DFT results

rhombohedral Hg2 Pb3 S1 Se4 (R3m)
functional: PET-MAD-S 1.6 (machine-learned potential)
energy of formation: -0.38 eV per atom

tetragonal Ca2 O4 W1 (I4/mmm)
functional: HSE06 hybrid DFT
remark: doubtful: it includes the strain energy of another functional's geometry
energy of formation: -2.44 eV per atom

monoclinic Ge2 Ni1 V2 (C2/m)
functional: SevenNet-l3i5 (machine-learned potential)
energy of formation: -0.23 eV per atom

PbZnSeTe (Cc)
functional: DFT-LDA
remark: doubtful: it includes the strain energy of another functional's geometry
energy of formation: -0.36 eV per atom

Ba2HfSe4 (I4/mmm)
functional: DFT-LDA
remark: doubtful: it includes the strain energy of another functional's geometry
energy of formation: -1.75 eV per atom

cubic Co2 Pb1 V1 (Fm-3m)
functional: r2SCAN meta-GGA
energy of formation: 0.27 eV per atom

monoclinic Au4 La3 Pb4 Y1 (C2/m)
functional: r2SCAN meta-GGA
energy of formation: -0.76 eV per atom

monoclinic C8H7NO2 (P21)
functional: rVV10
energy of formation: -0.30 eV per atom

monoclinic Be1 S3 Se1 Zn3 (Cm)
functional: N12
energy of formation: -0.73 eV per atom

SeO2Cl2 (Fdd2)
functional: DFT-LDA
remark: doubtful: it includes the strain energy of another functional's geometry
energy of formation: -0.45 eV per atom

orthorhombic Ag1 Au3 Bi2 In3 (C2221)
functional: BLYP
remark: doubtful: it includes the strain energy of another functional's geometry
energy of formation: 0.01 eV per atom

cubic yttrium dodecaboride (YB12) (Fm-3m)
functional: HSE06 hybrid DFT
energy of formation: -0.25 eV per atom

monoclinic Ag1 F4 Pt1 (C2/m)
functional: GGA-PBEsol
energy of formation: -1.04 eV per atom

Mg2Ga2S5 (P-3m1)
functional: BEEF-vdW
energy of formation: -1.11 eV per atom

triclinic Fe1 Ga3 La4 O12 (P-1)
functional: HSE06 hybrid DFT
energy of formation: -2.78 eV per atom

AgCuHgGeS4 (Ama2)
functional: GGA-PBEsol
energy of formation: -0.20 eV per atom

ScInPbI6 (P312)
functional: WC
energy of formation: -1.24 eV per atom

trigonal Cd3 Mg1 Te6 Zn2 (P3m1)
functional: GGA-PBEsol
energy of formation: -0.44 eV per atom

tetragonal Ca2 Ge3 Mg1 Pt4 (P-4m2)
functional: revTPSS
energy of formation: -0.78 eV per atom

hexagonal Br1 I1 (P63/mmc)
functional: DFT-LDA
remark: doubtful: it includes the strain energy of another functional's geometry
energy of formation: -0.10 eV per atom
measured: Br1 I1 (Cmc21): formation enthalpy = -10.5 kJ/mol, or -0.0544 eV/atom (298 K)

rhombohedral C3 Ga2 Ta5 (R-3m)
functional: r2SCAN meta-GGA
energy of formation: -0.63 eV per atom

orthorhombic Fe5 Mn1 Pt6 (Immm)
functional: GGA-PBEsol
remark: not the ground state
energy of formation: -0.20 eV per atom

rhombohedral Ni4 Ti1 (R-3m)
functional: DFT-LDA
remark: doubtful: it includes the strain energy of another functional's geometry
energy of formation: -0.01 eV per atom

Ru2VO6 (P-421m)
functional: GGA-PBEsol
energy of formation: -1.57 eV per atom

VAg3 (P63/mmc)
functional: r2SCAN meta-GGA
energy of formation: 0.24 eV per atom

orthorhombic Hg1 Li2 S2 Se2 Si1 (Ama2)
functional: HSE06 hybrid DFT
energy of formation: -0.88 eV per atom

hexagonal Co4 Cu1 Pd1 (P-6)
functional: DFT-LDA
energy of formation: 0.11 eV per atom

trigonal Mo3 S2 Se6 Ti1 (P3m1)
functional: vdW-DF-cx
remark: doubtful: it includes the strain energy of another functional's geometry
energy of formation: -0.86 eV per atom

cubic Au4 Cu1 In1 (F-43m)
functional: HSE06 hybrid DFT
remark: doubtful: it includes the strain energy of another functional's geometry
energy of formation: 0.08 eV per atom

rhombohedral In1 N1 Sn2 (R3m)
functional: RPA@r2SCAN
energy of formation: 0.30 eV per atom

tetragonal Fe1 Pt5 Zn4 (P4/mmm)
functional: GGA-PBEsol
energy of formation: -0.48 eV per atom

orthorhombic Hf1 Nb3 O8 (Pmmm)
functional: GGA-PBEsol
energy of formation: -2.85 eV per atom